According to r²SCAN+rVV10, Y4InSe3 [Cmmm] has a CIE L* of 69, an a* coordinate in CIELAB color space of 2, a CIE b* of 3 and a CIELAB chroma of 3.
At the r²SCAN+U shifted to the HSE06 gap level, Cs2CuFe3F12 [P-1] shows a real part of the refractive index at 589 nm with the electric field 52° off the b axis of 1.59, a n at 589 nm along the indicatrix axis 31° from the crystallographic c axis of 1.63 and an index of refraction at 589 nm along a principal axis tilted 13° from a of 1.68.